Calculated properties

crystal  case  theory  remark  highest Hirshfeld spin population on one methyl ligand  Hirshfeld spin population on the siloxo ligand
gaseous SnMe3(OSiH3)⁻  doublet, anion of: trimethyl(siloxo)tin  ωB97X-D3(BJ)  the ion is at best metastable  0.21  0.21